Simulation summary

Cs$_2$YAgCl$_6$ (No. 123), ordering with P4/mmm symmetry, 33% of pairs unlike
functional: DFT (PBE)
remark: doubtful: it includes the strain energy of another functional's geometry
energy relative to the Fm-3m order: 42.03 meV/atom

NaHgAs3O6 (R3)
functional: MACE-MPA-0 (machine-learned potential)
volume: 19.0 Å³/atom